the reaction Ru(acac)2(CO)2* → Ru(acac)(CO)2* + acac* on Ru(0001) precovered with 3.8 NH per nm², 1.59 nm² cell, acac: acetylacetonate
functional: rev-vdW-DF2
remark: this method missed its lab check on clean surfaces' barriers; any barrier to entering the layer is left out; DFT didn't follow the whole path
energy of the transition state relative to the gas-phase reactant: -1.63 eV

dissociation of adsorbed Al(C₂H₅)₃ into adsorbed Al(C₂H₅)₂ and C₂H₅ on Al-terminated Al₃Ta(110) with 7.2 preadsorbed Cl atoms per nm², 1.4 nm² cell
functional: optB88-vdW//rev-vdW-DF2
remark: the same calculation in rev-vdW-DF2 missed its lab check on clean surfaces' barriers; the barrier may be far too high, as the path may not begin at the reactant's lowest pose; the surface itself rearranges; counts from the reactant's rearranged layer; the top may be too high, as its layer is in a higher form than the reactant's; may include a further rebuilding of the surface; any barrier to entering the layer is left out
energy of the transition state relative to the gas-phase reactant: -0.41 eV

Al(CH₃)₂Cl* → Al(CH₃)Cl* + CH₃* step on a mixed Al/Co-terminated CoAl(110) slab carrying 3.3 co-adsorbed PF₃ per nm², 0.91 nm² cell
functional: rev-vdW-DF2
remark: this method missed its lab check on clean surfaces' barriers
energy of the transition state relative to the gas-phase reactant: -1.09 eV
energy of the transition state less that on the clean surface, both relative to the gas: 0.25 eV

reaction Ti(N(CH3)2)3(Cp)* → Ti(N(CH3)2)3* + (Cp)* on Si-terminated C54-TiSi2(111) precovered with 8.8 Cl per nm², 1.82 nm² cell
functional: r2SCAN+rVV10//rev-vdW-DF2
remark: the same calculation in rev-vdW-DF2 missed its lab check on clean surfaces' barriers; the surface itself rearranges; counts from the reactant's rearranged layer; may include a further rebuilding of the surface; a lower path may have been missed
energy of the transition state relative to the gas-phase reactant: 0.95 eV

HCOOH* dissociation to CHOH* and O* on the Ir(111) surface with 1.2 preadsorbed EtCp ligands per nm², 1.61 nm² cell
functional: rev-vdW-DF2
remark: this method missed its lab check on clean surfaces' barriers; any barrier to entering the layer is left out
energy of the transition state relative to the gas-phase reactant: 0.10 eV

the reaction SiH3CH3* → SiH2CH3* + H* on Ni/Si-terminated NiSi(111) precovered with 5.2 CH3 per nm², 1.16 nm² cell
functional: rev-vdW-DF2
remark: this method missed its lab check on clean surfaces' barriers; any barrier to entering the layer is left out; DFT didn't follow the whole path
energy of the transition state relative to the gas-phase reactant: 0.26 eV

reaction Rh(CH2CHCHCH2)(Cp)* → Rh(cyclo[CCHCHCHCH])(CH2CHCHCH2)* + H* on Rh(111) precovered with 10.2 O per nm², 1.57 nm² cell
functional: RPBE//rev-vdW-DF2
remark: only an estimate, as no saddle converged
energy of the transition state relative to the gas-phase reactant: 2.17 eV
energy of the transition state less that on the clean surface, both relative to the gas: 2.05 eV

loss of one H atom from adsorbed NH₃ to the Mo(321) surface, leaving NH₂* and H*, at a C₆H₆ precoverage of 1.2 per nm², 1.67 nm² cell
functional: rev-vdW-DF2
remark: this method missed its lab check on clean surfaces' barriers; any barrier to entering the layer is left out
energy of the transition state relative to the gas-phase reactant: -0.48 eV

the reaction NiCl2* → NiCl* + Cl* on Al/Ni-terminated NiAl(110) precovered with 7.5 CH3 per nm², 0.94 nm² cell
functional: optB88-vdW//rev-vdW-DF2
remark: the same calculation in rev-vdW-DF2 missed its lab check on clean surfaces' barriers; the layer has a lower arrangement that the search missed; the saddle has no imaginary mode on a rigid slab; the layer rearranges into a higher form than its reference, and a lower one may exist; the barrier may be too low, as DFT didn't follow the whole path
energy of the transition state relative to the gas-phase reactant: -1.83 eV
energy of the transition state less that on the clean surface, both relative to the gas: 1.03 eV

Si₃H₈* → SiH₃SiH₂SiH₂* + H* step on Si-terminated TaSi₂(10-12) at a CH₃O precoverage of 7.9 nm⁻², 1.53 nm² cell
functional: r2SCAN+rVV10//rev-vdW-DF2
remark: the same calculation in rev-vdW-DF2 missed its lab check on clean surfaces' barriers; the layer has a lower arrangement that the search missed; the surface itself rearranges; counts from the reactant's rearranged layer; the top may be too high, as its layer is in a higher form than the reactant's; the search may have missed a lower arrangement of the layer; may include a further rebuilding of the surface; getting through the layer probably has a higher barrier
energy of the transition state relative to the gas-phase reactant: 0.61 eV

reaction TiI4* → TiI3* + I* on Al-terminated γ-TiAl(110) precovered with 17.5 Al per nm², 1.37 nm² cell
functional: RPBE//rev-vdW-DF2
remark: DFT didn't follow the whole path
energy of the transition state relative to the gas-phase reactant: -0.56 eV

H₂* → 2 H* on Al-terminated Al₃Ti(110) with 8.6 I atoms per nm² preadsorbed, 1.4 nm² cell
functional: rev-vdW-DF2
remark: this method missed its lab check on clean surfaces' barriers; the layer has a lower arrangement that the search missed; the surface itself rearranges; counts from the reactant's rearranged layer; the top may be too high, as its layer is in a higher form than the reactant's; the search may have missed a lower arrangement of the layer; may include a further rebuilding of the surface; a lower path may have been missed; DFT didn't follow the whole path
energy of the transition state relative to the gas-phase reactant: 1.34 eV

elementary step *SiCl₃I → *SiCl₂I + *Cl over Sc/Si-terminated ScSi(010) (lattice parameters ordered c < a < b)
functional: rev-vdW-DF2
remark: this method missed its lab check; it probably has a faster way to split; only an estimate, as no saddle converged; a reactant or product has no intact minimum
energy of the transition state relative to the gas-phase reactant: -0.35 eV

Cl elimination from adsorbed SiCl₄ to adsorbed SiCl₃ on Si-terminated NbSi₂(10-12) already carrying 9.1 Cl/nm², 1.53 nm² cell
functional: rev-vdW-DF2
remark: this method missed its lab check on clean surfaces' barriers; the layer has a lower arrangement that the search missed; the barrier may be too high, as the path starts above the reactants' lowest state; the surface itself rearranges; counts from the reactant's rearranged layer; the top may be too high, as its layer is in a higher form than the reactant's; the search may have missed a lower arrangement of the layer; may include a further rebuilding of the surface; the barrier may be too low, as DFT didn't follow the whole path
energy of the transition state relative to the gas-phase reactant: 1.78 eV

bond scission in adsorbed Si₂Cl₆ to give 2 SiCl₃* on the Co/Si-terminated surface of CoSi₂(110)
functional: RPBE//rev-vdW-DF2
remark: DFT didn't follow the whole path
energy of the transition state relative to the gas-phase reactant: 1.28 eV

reaction Al(C2H5)3* → Al(C2H5)2* + C2H5* on Al/Sc-terminated Al3Sc(111) precovered with 2.5 (MeCp) per nm², 2.03 nm² cell
functional: RPBE//rev-vdW-DF2
remark: the layer rearranges into a higher form than its reference, and a lower one may exist; may include a further rebuilding of the surface; any barrier to entering the layer is left out
energy of the transition state relative to the gas-phase reactant: 2.48 eV

reaction Cu(P(CH3)3)(acac)* → Cu(acac)* + P(CH3)3* on Al-terminated θ-CuAl2(001) precovered with 15.9 Al per nm², 1.83 nm² cell, acac: acetylacetonate
functional: rev-vdW-DF2
remark: this method missed its lab check on clean surfaces' barriers
energy of the transition state relative to the gas-phase reactant: -2.43 eV

reaction NiCp(NO)* → Ni(NO)* + (Cp)* on Ni-terminated δ-Ni2Si(100) (axes b < a < c) precovered with 3.8 Cl per nm², 1.05 nm² cell
functional: rev-vdW-DF2
remark: this method missed its lab check on clean surfaces' barriers; the barrier may be too high, as the path starts above the reactants' lowest state; the layer rearranges into a higher form than its reference, and a lower one may exist
energy of the transition state relative to the gas-phase reactant: -1.30 eV
energy of the transition state less that on the clean surface, both relative to the gas: 0.55 eV

SiH₂I₂* → SiHI₂* + H* step on Si-terminated Mo₃Si(110) at a N(CH₃)₂ precoverage of 3.7 nm⁻², 1.35 nm² cell
functional: rev-vdW-DF2
remark: this method missed its lab check on clean surfaces' barriers; the layer rearranges into a higher form than its reference, and a lower one may exist; the search may have missed a lower arrangement of the layer; any barrier to entering the layer is left out
energy of the transition state relative to the gas-phase reactant: -1.04 eV

the reaction Ru(Me-amd)2(CO)2* → Ru(CH3NC(CH3)NCH2)(Me-amd)(CO)2* + H* on Al-terminated RuAl(100) precovered with 1.9 CH3CH(CH2)CH3 per nm², 1.61 nm² cell, Me-amd: N,N'-dimethylacetamidinate
functional: rev-vdW-DF2
remark: this method missed its lab check on clean surfaces' barriers; any barrier to entering the layer is left out
energy of the transition state relative to the gas-phase reactant: -1.35 eV

Si₃H₈* dissociation to SiH₃SiH₂SiH₂* + H* on the (112) face of Si-terminated tetragonal MoSi₂ carrying 4.0 PF₃ per nm², 1.24 nm² cell
functional: RPBE//rev-vdW-DF2
remark: the layer has a lower arrangement that the search missed; the surface itself rearranges; counts from the reactant's rearranged layer; the top may be too high, as its layer is in a higher form than the reactant's; the search may have missed a lower arrangement of the layer
energy of the transition state relative to the gas-phase reactant: 0.76 eV
energy of the transition state less that on the clean surface, both relative to the gas: 0.02 eV

reaction RhCl(CO)2* → RhCl(CO)* + CO* on Si-terminated MnP-type RhSi(011) (axes b < a < c) precovered with 7.6 Cl per nm², 1.58 nm² cell
functional: rev-vdW-DF2
remark: this method missed its lab check on clean surfaces' barriers; the layer rearranges into a higher form than its reference, and a lower one may exist; any barrier to entering the layer is left out
energy of the transition state relative to the gas-phase reactant: -1.46 eV

reaction W((CH3)3CN)2(N(CH3)2)2* → W((CH3)3CN)2(CH3NCH2)(N(CH3)2)* + H* on Si-terminated tetragonal WSi2(112)
functional: rev-vdW-DF2
remark: this method missed its lab check
energy of the transition state relative to the gas-phase reactant: -1.39 eV